Computed values

MoSi2-type Cr<sub>2</sub>Al, -1.6% biaxial strain in the (110) plane by HSE06 (remark: without LO-TO splitting) => top zone-centre optical mode 445 1/cm
Ga<sub>3</sub>N<sub>2</sub>As in P3m1, trigonal, +1% biaxial strain in the (10-10) plane by PBEsol (remark: without LO-TO splitting) => top zone-centre optical mode 621 1/cm
SrO4Cl2 in Ccce by rVV10 (remark: without LO-TO splitting) => top zone-centre optical mode 780 1/cm
InGa2Al3N6 in P3m1 by r2SCAN (remark: without LO-TO splitting) => top zone-centre optical mode 839 1/cm